DFT results

compound & symmetry & case & functional & remark & result \\
\hline
Ga$_2$AlBP$_4$ & I-42m, No. 121 & - & r2SCAN & - & static permittivity 10.8 \\
InCu$_2$BTe$_2$Se$_2$ & P1, #1 & - & LDA & - & theoretical smallest direct gap 0.562 eV \\
Y$_2$Ir$_3$Zn & R-3m, No. 166 & - & MACE-MPA-0 (machine-learned potential) & - & lowest optical phonon at the zone centre (negative if imaginary) 67.80 cm⁻¹ \\
KCN & Pmmn, No. 59 & - & HSE06 & - & theoretical smallest direct gap 7.190 eV \\
SrMgPdGe$_2$ & I-4m2, No. 119 & +4.5% shear deformation between [100] and [001] & PET-OMat-S (machine-learned potential) & without LO-TO splitting & top optical phonon 272 cm-1 \\
BaNb$_2$O$_6$ & C2/m, No. 12 & - & HSE06+BSE & - & binding energy of the lowest direct exciton 1.205 eV; energy of the lowest bright exciton 4.420 eV; refractive index at 589 nm with excitons 2.061 \\
InGaAsSb & Pmm2, No. 25 & -4.5% strain applied along the [100] axis & LDA & - & theoretical band gap 0.00 eV \\
AgCd$_2$InS$_4$ & I-42m, No. 121 & - & PBEsol & without LO-TO splitting & top optical phonon 306 cm-1 \\